Computed values

According to r²SCAN on r²SCAN+rVV10 geometries, one H2 molecule in carbon-doped oxide (SiCOH) with two CH3 for every three Si (amorphous Si$_{27}$C$_{18}$O$_{45}$H$_{54}$ model) (most stable site in a single supercell, center 2.83 Å from the nearest unperturbed host atom, shortest guest–host distance d(H–H) = 2.81 Å) (remark: not checked against measurements; the glass is a bond-switching model) has an incorporation energy E$_{inc}$ (free-gas reference, negative means bound) of -0.07 eV.
According to LC-ωPBE, a Si dangling-bond centre with three Si neighbours near the interface of SiO$_2$ and Si$_{0.75}$Ge$_{0.25}$(001) strained to Si (0.8 Å into the Si0.75Ge0.25 from interface 2, total charge 0, reaction: Si• + H2 → Si-H + H) (remark: one path at one site in one model; the released atom ends up bonded, not free; an end point may not be fully relaxed; the same calculation in HSE06 missed its lab check) has a forward reaction barrier of 1.15 eV.
At the r²SCAN+rVV10 level, tetraisopropoxohafnium adsorbed on a full inhibitor layer of bis(dimethylamino)dimethylsilane (bound by SiMe2(NMe2)2 → SiC4H12N* + C2H6N*; 1.3 per nm²) on bare W(110) surface (surface cell area 1.48 nm²) (remark: not checked against measurements) shows a molecular adsorption energy, E(surface + molecule) − E(surface) − E(molecule) of -0.97 eV.
At the r2SCAN meta-GGA level, an In atom (bonded to 5 O; 2.63 Å from the defect) at interstitial H (charge -1; as a hydroxyl; nearest metals In at 2.6 Å, In at 2.6 Å, In at 2.8 Å, Zn at 3.1 Å and In at 3.2 Å) in amorphous 2:2:1 indium-gallium-zinc oxide (remark: such values missed their lab check, which had only other elements; a learned potential made the glass; metals trap two of the electrons, and in HSE06 such forms are almost never as stable as charge +1; includes a lasting rearrangement of the glass) shows a C_Q(¹¹⁵In) of -148 MHz and an EFG tensor asymmetry of 0.13.
According to rev-vdW-DF2 on r²SCAN+rVV10 geometries, the reaction Si-N + NH3 → Si-NH2 + H-N of one molecule with one Si-N bond in amorphous hydrogenated silicon carbonitride (a-SiCN:H) containing 39 at.% hydrogen (Si$_{36}$N$_{22}$C$_{28}$H$_{54}$ model) (attack on Si (linked to 3 N, 1 C) with N leaving (linked to 1 H, 2 Si, at 118° and 128° to the breaking bond), for one representative linkage of 1.72 Å) (remark: not checked against measurements; the glass is a bond-switching model) has a pre-reaction complex (PRC) formation energy from the free gas molecule and the empty glass host of 0.41 eV.
According to RPBE on rescaled r²SCAN geometries, S migration by the interstitial mechanism in IrAl (space group Pm-3m) (remark: not checked against measurements; the real crystal is probably full of vacancies, unlike this ideal one; the small cell strains the interstitial, raising its energy; the small cell strains the saddle, raising its energy) has a migration barrier for 3D diffusion without ZPE correction of 0.67 eV and a ZPE-corrected 3D migration barrier (ZPE from r2SCAN) of 0.66 eV.
According to r²SCAN-D4//PBE0-D3(BJ), the gas-phase reaction As(iPr)Cl2 → AsCl2 + iPr has a bond-breaking enthalpy at 298 K of 219.8 kJ/mol.
According to ωB97M-V//r²SCAN+rVV10 with a CCSD(T) cluster correction, the reaction O-H* + GeCl4 → O-GeCl3* + HCl on amorphous SiO$_2$ with a methylated surface, used as a model of SiOCH, having 2.8 Si-CH$_3$ and 1.4 OH per square nanometer (surface cell area 1.45 nm²) (remark: r2SCAN+rVV10 missed its lab check on barriers; one patch of a glass that a learned potential made; the slab may have a lower form) has an apparent barrier (transition state vs. separated reactants) of 0.75 eV.
According to rev-vdW-DF2, the reaction MoNCl3* → MoNCl2* + Cl* on Mo/N-terminated β-Mo2N(001) (remark: this method missed its lab check) has an activation barrier relative to the adsorbed reactant of 0.19 eV.
At the DD-r²SCAN level, the Al–vacancy complex (Al$_\text{Hf}$–V$_\text{O}$) in polar orthorhombic HfO$_2$ (space group Pca2$_1$) (most stable configuration of each charge state) (remark: its two charges lie on unlike sites or axes; not checked against measurements) shows a (+/0) thermodynamic transition level above the valence band edge of 4.45 eV, a shift per unit pressure of the (+1/0) defect level measured from the valence band edge, E$_T$ − E$_V$ of -40 meV/GPa and a pressure coefficient of E$_C$ − ε(+1/0) of 52 meV/GPa.
According to rev-vdW-DF2, the reaction SiClF2* → SiClF* + F* on Si-terminated IrSi(011) (axes b < a < c) (remark: not checked against measurements) has a Δ$_r$E for separately adsorbed species of -0.44 eV.
According to ωB97M-V//PBE0-D3(BJ), the gas-phase reaction GeF2(OH)2 → GeF2(OH) + OH (remark: not checked against measurements) has a bond-breaking enthalpy at 298 K of 428.4 kJ/mol, a reaction free energy at 298 K and 1 bar of 380 kJ/mol, a reaction free energy at 500 K and 1 bar of 347 kJ/mol and a reaction free energy at 700 K and 1 bar of 314 kJ/mol.
At the ωB97M-V//ωB97X-D3(BJ) level, the gas-phase ion-pair formation e⁻ + GaCl(OiPr) → Ga(OiPr)⁺ + Cl⁻ + e⁻ (remark: not checked against measurements) shows a 0 K thermochemical limit for the reaction of 7.36 eV.
According to r2SCAN meta-GGA, an H atom (neighbours In at 1.79 Å (which has 5 O), In at 1.92 Å (4 O); nearest O at 2.35 and 2.37 Å) at interstitial H (charge -1; as H on metal; nearest metals In at 1.8 Å, In at 1.9 Å, Zn at 2.6 Å, Ga at 2.8 Å and In at 3.4 Å) in low-density a-InGaZnO$_4$ model with ρ = 5.24 g·cm⁻³ (remark: such values missed their lab check, which had only other elements; a learned potential made the glass; usually not the lowest form at this charge; includes a lasting rearrangement of the glass) has a C_Q(²H) of 0.058 MHz and an EFG tensor asymmetry of 0.44.
At the HSE06 hybrid DFT level, an O atom (bonded to 4 Al at 1.89 to 2.01 Å; 4.7 Å into the amorphous Al2SiO5 from the interface at the N face (000-1) of GaN) in a stack of Al2SiO5 on GaN(0001) (remark: one small model of the interface) shows a ground-state IAO charge of O of -0.87 e.
According to LDA on r²SCAN+rVV10 geometries, an unsupported (001) nanosheet comprising 6 cationic layers of t-ZrO$_2$ (P42/nmc) (hkl in the 3.6 × 3.6 × 5.2 Å cell setting, O → 2 F substitution at a coverage of 2 per 26 Å² on each surface) (remark: not checked against measurements) has an energy of the uncleaved crystal above the bulk monoclinic phase (space group P21/c) of 54.7 meV per cation.